Calculated properties

CCSD(T)//ωB97X-D3(BJ) run on gas-phase ion-pair formation e⁻ + Sb(OMe) → Sb⁻ + OCH3⁺ (rearranged) + e⁻ (remark: not checked against measurements) finished: thermodynamic energy threshold E_thr at 0 K = 8.61 eV
B2GP-PLYP-D3(BJ)//ωB97X-D3(BJ) run on the gas-phase dissociative ionization e⁻ + NiF2 → NiF⁺ + F + 2 e⁻ (remark: not checked against measurements) finished: thermodynamic energy threshold E_thr at 0 K = 14.29 eV
CCSD(T)//ωB97X-D3(BJ) run on electron-induced dipolar dissociation of gaseous POCl into Cl⁻ and PO⁺ (remark: not checked against measurements) finished: thermodynamic energy threshold E_thr at 0 K = 8.52 eV
B2GP-PLYP-D3(BJ)//ωB97X-D3(BJ) run on the gas-phase dissociative electron attachment e⁻ + MoClBr4 → MoClBr3 + Br⁻ (remark: not checked against measurements) finished: thermodynamic energy threshold E_thr at 0 K = -1.71 eV
ωB97M-V//ωB97X-D3(BJ) run on the gas-phase dissociative electron attachment e⁻ + Pt(OH) → Pt + OH⁻ (remark: not checked against measurements; a ground state's spin is unsure) finished: thermodynamic energy threshold E_thr at 0 K = 1.22 eV
CCSD(T)//ωB97X-D3(BJ) run on gas-phase dissociative electron attachment e⁻ + SiH2(nBu) → SiH(nBu)⁻ + H (remark: not checked against measurements) finished: thermodynamic energy threshold E_thr at 0 K = 2.06 eV
ωB97M-V//ωB97X-D3(BJ) run on electron-induced dipolar dissociation of gaseous MoF(NH2) into F⁻ and Mo(NH2)⁺ (remark: not checked against measurements) finished: thermodynamic energy threshold E_thr at 0 K = 9.00 eV
r²SCAN-D4//ωB97X-D3(BJ) run on the gas-phase dissociative ionization e⁻ + Ta(OEt)4 → Ta(OEt)3 + OEt⁺ (rearranged) + 2 e⁻ (remark: not checked against measurements) finished: thermodynamic energy threshold E_thr at 0 K = 10.35 eV
CCSD(T)//ωB97X-D3(BJ) run on gas-phase dissociative ionization e⁻ + ZnH(SMe) → Zn(SMe) + H⁺ + 2 e⁻ (remark: not checked against measurements) finished: thermodynamic energy threshold E_thr at 0 K = 16.95 eV
ωB97M-V//ωB97X-D3(BJ) run on non-resonant production of the Cu⁺/Cl⁻ ion pair by electron impact on gaseous CuCl (remark: not checked against measurements) finished: thermodynamic energy threshold E_thr at 0 K = 7.91 eV
r²SCAN-D4//ωB97X-D3(BJ) run on the gas-phase dissociative ionization e⁻ + InOBr → InO⁺ (as loosely held pieces) + Br + 2 e⁻ (remark: not checked against measurements) finished: thermodynamic energy threshold E_thr at 0 K = 12.01 eV
r²SCAN-D4//ωB97X-D3(BJ) run on RhBr(CO)⁻ formation through loss of neutral CO in DEA to gaseous RhBr(CO)2 (remark: not checked against measurements) finished: thermodynamic energy threshold E_thr at 0 K = -0.61 eV
ωB97M-V//ωB97X-D3(BJ) run on gas-phase dissociative electron attachment e⁻ + Ni(acac) → Ni + acac⁻, acac: acetylacetonato (remark: not checked against measurements) finished: thermodynamic energy threshold E_thr at 0 K = 1.33 eV
CCSD(T)//ωB97X-D3(BJ) run on gas-phase ion-pair formation e⁻ + SiH2(NEtMe) → SiH2⁻ + NEtMe⁺ (rearranged) + e⁻ (remark: not checked against measurements) finished: thermodynamic energy threshold E_thr at 0 K = 7.10 eV
CCSD(T)//ωB97X-D3(BJ) run on gas-phase dissociative electron attachment e⁻ + ZnEtBr → ZnBr + C2H5⁻ (remark: not checked against measurements) finished: thermodynamic energy threshold E_thr at 0 K = 3.26 eV
B2GP-PLYP-D3(BJ)//ωB97X-D3(BJ) run on gas-phase dissociative ionization e⁻ + Rh(allyl)(CO)2 → Rh(allyl)(CO) + CO⁺ + 2 e⁻ (remark: not checked against measurements) finished: thermodynamic energy threshold E_thr at 0 K = 16.07 eV